Simulation summary

Calculations on tetragonal Ir2InPb (P4/mmm, No. 123) with PBEsol yield a DOS within ~0.2 eV of EF of 0.369 states/eV per atom, an average Fermi velocity of 7.014 10⁵ m/s, a G_VRH of 41.19 GPa, an E_VRH of 114.3 GPa, a C11 of 256.4 GPa and a C12 of 99.31 GPa.
With PBEsol, we obtain for tetragonal TaRu2Al (I-4m2, No. 119) (remark: doubtful: the cell is unstable against strain in DFT) a C11 of 261.1 GPa, a C12 of 324.1 GPa, a C13 of 161.1 GPa, a C33 of 374.9 GPa and a C44 of 94.36 GPa.
Calculations on rhombohedral MgAsO3 (R-3, No. 148) with r²SCAN+D4 yield an electron effective mass of 0.69 m₀.
Calculations on hexagonal BaZnBO3F (P-6, No. 174) (+3% equibiaxial strain in (11-20), other strain components zero) with PBEsol yield an energy difference ΔE with respect to the unstrained lattice of 13.53 meV/atom and an average of the two in-plane principal stresses (tension taken as positive) of 4.945 GPa.
With PET-OMat-S (machine-learned potential), we obtain for tetragonal ScTaTiFe3 (I4/mmm, No. 139) a G_VRH of 85.19 GPa, an E_VRH of 218.6 GPa, an ω_max(Γ) of the simulation cell of 325.5 cm^-1, a ΔH_mix relative to ScTi2Fe3 (P4/mmm) and ScTa2Fe3 (P4/mmm) of -21.83 meV/atom, a Poisson's ratio from the Hill-averaged bulk and shear moduli of 0.283 and a speed of sound (longitudinal, polycrystalline) of 5.692 km s⁻¹.
With rVV10, we obtain for Ti3Te5Se (R3) (remark: without LO-TO splitting) a maximum zone-center phonon frequency (no LO-TO splitting) of 256 cm^-1.
With PBEsol, we obtain for triclinic Cu2HgGeTeSSe2 (P1, No. 1) a formation energy from the elements of -0.21 eV/atom.
With LDA, we obtain for monoclinic BaGaTaO5 (C2/c, No. 15) an electron effective mass of 0.65 m₀.
With r²SCAN+D3(BJ), we obtain for monoclinic ReSeTe (Pm, No. 6) a V/N of 23.1 Å3/atom.
Calculations on trigonal Bi4As2Se3 (P-3m1, No. 164) ([1-100] axis strained uniaxially by -2%) with B3LYP yield a computed lowest direct bandgap of 1.209 eV.
With HSE06, we obtain for AlB3N3P (R3m) a lowest ω_opt(Γ) (< 0 if imaginary) of 154.0 cm^-1.
Calculations on tetragonal ScAg5Si (P4/mmm, No. 123) with r²SCAN+SOC yield a formation energy from the elements of 0.07 eV/atom.